DFT results

| formula | space group | functional | result |
|---|---|---|---|
| Ra3PbSe4 | Cmmm | r²SCAN shifted to the HSE06 gap + SOC | n(0) 2.50; electronic contribution to the dielectric constant 6.26; refractive index at 589 nm 2.82; birefringence in the long-wavelength limit 0.047; 589 nm birefringence 0.114; direct absorption onset at α = 1 μm⁻¹ 2.41 eV |
| BaSn₅ | P6/mmm | r²SCAN | CIE L* 87; a* (CIELAB colour) 0.00; yellowness (b*) -2; C*ab 2 |
| CuFeAlO₄ | P4₁22 | r²SCAN+U | total magnetic moment per atom 0.57 μB/atom |
| Ba₂InSi | Amm2 | r²SCAN | G 18.2 GPa; modulus of elasticity in tension 45.1 GPa; Poisson's ratio σ 0.24; density 4.71 g cm⁻³; modulus of hydrostatic compression 28.7 GPa; universal anisotropy index (5G_V/GR + KV/KR − 6) 0.48 |
| YTa3O9 | P1 | r²SCAN | effective mass of electrons in the [11̄0] direction 0.51 m0; electron effective mass at 18° from the a axis 0.55 m0; conduction-band effective mass normal to the (001) plane 12 m0 |
| FrLu3F10 | P3m1 | HSE | computed minimum direct energy gap 8.90 eV; computed band gap in the presence of spin-orbit coupling 8.63 eV; computed direct band gap with SOC 8.73 eV |
| TiMnFeSi | F4̄3m | r²SCAN + SOC | spin part of the magnetisation 0.25 T |
| Ca₂Pd₂Ga₃ | C2/m | r²SCAN | DOS(EF) 0.35 per eV per atom |